DFT results

## As vacancy near the Al2O3/In-terminated InAs(001) interface, d = 5.1 Å from interface 1 on the InAs side, upper InAs (001) face with cation termination contacting Al2O3, 4×In coordination
hybrid DFT (HSE06) results
remark: one site in one model; one charge is only metastable; this method missed its lab check
transition level above valence band of InAs (-1/-2): 1.11 eV
transition level below conduction band of InAs (-1/-2): -0.87 eV
transition level above valence band of amorphous Al2O3 (-1/-2): 3.47 eV
transition level below conduction band of amorphous Al2O3 (-1/-2): 1.97 eV

## In vacancy near the In-terminated InAs(001)/HfO2 interface, HfO2 on the lower cation-terminated (001) side of InAs, interface 2, site 1.0 Å into the InAs with a coordination shell of 2 As and 2 O
DFT (r2SCAN) results
remark: one site in one model; one charge is only metastable; the defect moves or rebonds away from this site; the same calculation in HSE06 missed its lab check
transition level above valence band of InAs (+3/+2): 0.27 eV
transition level above valence band of InAs (+3/+1): 0.03 eV
transition level above valence band of InAs (+2/+1): -0.21 eV
transition level above valence band of InAs (+1/0): 0.70 eV
transition level above valence band of InAs (+1/-1): 0.55 eV
transition level above valence band of InAs (0/-1): 0.40 eV